Computed values

We ran DFT (r2SCAN) on Sc₂MnBaS₅ in Pbam and found that its magnetic moment per atom is 0.00 μB per atom. When PbSi6 in P21/m is calculated with DFT (r2SCAN), the magnetic moment per atom is 0.00 μB per atom. When CoNbF6 in Cmmm is calculated with r2SCAN+U (remark: the magnetic order is undecided), the magnetic moment per atom is 0.38 μB per atom. When BiCs in P2₁2₁2₁ is calculated with r2SCAN+rVV10, the magnetic moment per atom is 0.00 μB per atom.